Calculated properties

Formula	Symmetry	System	Method	Remark	Result
HfTaW2Si2	Fmm2	(110) surface, 8.7 Å film	r2SCAN+SOC	-	work function 4.05 eV
MgLa2Al	No. 123	Zn incorporated on the Al sublattice (Zn_Al), 1 of 8 replaced	r2SCAN+SOC	-	substitution energy 0.09 eV
Sr2ScGaO5	No. 8	Zn incorporated on the Ga sublattice (Zn_Ga), 1 of 4 replaced	HSE06 hybrid DFT	-	calculated widest gap near the Fermi level 4.177 eV; calculated gap between filled and empty levels 0.156 eV; net spin moment of the cell 1 μB; largest spin moment on one atom 0.255 μB
Ti4Pt4GeSi3	I-42m	As substituting for Si (site 2 of 2), 1 in 6	HSE06 hybrid DFT	-	calculated widest gap near the Fermi level 1.557 eV; calculated gap between filled and empty levels 0.000 eV
ordered Cs0.2Rb0.8F(010) slab	No. 12	6.0 Å thick	DFT-LDA	-	ionization energy 4.78 eV
ScAgSn(11-20) slab	No. 187	11.7 Å thick	vdW-DF	-	work function 3.97 eV
Sn2GeSi11	No. 8	neutral Si vacancy defect (Vac_Si) (site 11 of 11), cell size N_atoms = 42	PBEsol0	doubtful: a hybrid seldom loses a moment, so this one has probably kept a false state from its start	calculated gap between filled and empty levels 0.000 eV; net spin moment of the cell 0.000 μB; largest spin moment on one atom 0.034 μB
TaCrAlC	-	film with its surfaces parallel to the (10-10) planes, film thickness ~8 Å, plane indexed on the ordered lattice, Zr replacing the outermost Al atoms	DFT (PBEsol)	-	work function 4.03 eV